Computed values

At the strained cells' stresses (r²SCAN) level, Cd5OS4 (I-4m2) shows a longitudinal modulus, as AMSET was given it of 89 GPa. According to r2SCAN, Ti4NbN4 (I4/m) has a net moment of 0.00 μB/atom. At the r2SCAN level, SiC2 (P42/mmc) shows a shear modulus of 37 GPa and a Young's modulus of 101 GPa. At the r2SCAN level, rock-salt MgS (Fm-3m) (temperature: 300) shows a lattice thermal conductivity in its best direction at 300 K by the Boltzmann equation in r2SCAN of 17.01 W/(m K), a mean lattice thermal conductivity with one isotope of each element at 300 K by the Boltzmann equation in r2SCAN of 17.92 W/(m K), a share of the heat-carrying phonons' scattering that is by four-phonon collisions at 300 K by the Boltzmann equation in r2SCAN of 21.0 %, a free path beyond which half of the heat is carried at 300 K by the Boltzmann equation in r2SCAN of 18.0 nm, a lattice thermal conductivity along a at 300 K by the Boltzmann equation in r2SCAN of 17.01 W/(m K) and a lattice thermal conductivity along b at 300 K by the Boltzmann equation in r2SCAN of 17.01 W/(m K). According to r2SCAN, Ta4C3 (R3m) has a bulk modulus of 299 GPa. According to HSE06, ordered WSe0.5S1.5 (P-6m2) has a calculated least direct gap of 1.42 eV. According to r²SCAN+rVV10, Ta9RhSb2 (P-3c1) has a bulk modulus of 211 GPa. At the Boltzmann equation in PET-MAD, on a structure that the potential relaxed and DFT didn't level, CaPtTeO6 (P312) (temperature: 300) shows a mean lattice thermal conductivity at 300 K by the Boltzmann equation in a learned potential of 12.55 W/(m K), a lattice thermal conductivity in its best direction at 300 K by the Boltzmann equation in a learned potential of 16.55 W/(m K), a lattice thermal conductivity in its worst direction at 300 K by the Boltzmann equation in a learned potential of 4.56 W/(m K), a ratio of the best direction's lattice thermal conductivity to the worst's at 300 K by the Boltzmann equation in a learned potential of 3.63, a mean lattice thermal conductivity with one isotope of each element at 300 K by the Boltzmann equation in a learned potential of 12.76 W/(m K) and a mean width of the phonons, as a share of their frequency, at 300 K by the Boltzmann equation in a learned potential of 0.76 %. According to HSE06, of the electrons alone, at long wavelengths, TiO2 (Pbcn) has a refractive index of 2.446 and a birefringence of 0.129. As measured, TiO2 (phase not stated) has a refractive index of 2.5 (powder). As measured, TiO2 (rutile, P42/mnm) has a size of the birefringence of 0.287 (at 589 nm). At the HSE06 level, TmCuTe2 (P3m1) (remark: 4f levels left out) shows a calculated least direct gap of 2.14 eV and a calculated band gap with spin-orbit coupling of 0.93 eV. At the r²SCANh level, La3Bi5Tc8O40 (P1) shows a net moment of 0.00 μB/atom. According to PBEsol, harmonic, TmScRh2Te2 (P-4m2) (element: Te) has a lowest optical phonon at Γ (negative if imaginary) by PBEsol of 107 cm⁻¹, a highest phonon at Γ without the LO shift by PBEsol of 233 cm⁻¹, a lowest phonon among the waves that double the cell (negative if imaginary) by PBEsol of 55 cm⁻¹, a most imaginary phonon (negative, or 0 if there is none) by PBEsol of 0 cm⁻¹, a top of the phonon spectrum by PBEsol of 244 cm⁻¹ and a mean phonon frequency by PBEsol of 148 cm⁻¹.